With DFT-HSE06, we obtain for Mo2O3 (R-3c) (remark: doubtful: it includes the strain energy of another functional's geometry) a formation energy of -1.67 eV atom⁻¹.

With MS0, we obtain for Zr2Pt2Te2SSe5 (Pm) (remark: doubtful: it includes the strain energy of another functional's geometry) a formation energy of -0.84 eV atom⁻¹.

With DFT-r2SCAN, we obtain for Ti3Te2Se2 (Pm) a formation energy of -1.12 eV atom⁻¹.

With DFT-HSE06, we obtain for Zr4CuAs (P4/mcc) (remark: doubtful: it includes the strain energy of another functional's geometry) a formation energy of -0.54 eV atom⁻¹.

With BLYP, we obtain for HfTa2Al2 (P4/mbm) (remark: doubtful: it includes the strain energy of another functional's geometry) a formation energy of -0.21 eV atom⁻¹.

With DFT-PBEsol, we obtain for LaPrRh6B4 (P6/mmm) a formation energy of -0.70 eV atom⁻¹.

Calculations on Ca2Pd6Ge3 (P-62m) with PET-OMAD-S (machine-learned potential) yield a formation energy of -0.65 eV atom⁻¹.

With DFT-PBEsol, we obtain for Ga4BNP4 (Cm) a formation energy of -0.29 eV atom⁻¹.

With r2SCAN+D3(BJ), we obtain for KScO2 (P63/mmc) a formation energy of -3.10 eV atom⁻¹.

With DFT-PBEsol, we obtain for ZrSiP2 (Pm) a formation energy of -0.86 eV atom⁻¹.

With DFT-HSE06, we obtain for W2Ni3IrCo2 (Pm) (remark: doubtful: the cells may be in different spin or electronic states, so their differences needn't come from the stated change) a formation energy of 0.19 eV atom⁻¹.

Calculations on MgHg2Zn2Te5 (R3m) with r2SCAN+SOC (remark: doubtful: it includes the strain energy of another functional's geometry) yield a formation energy of -0.50 eV atom⁻¹.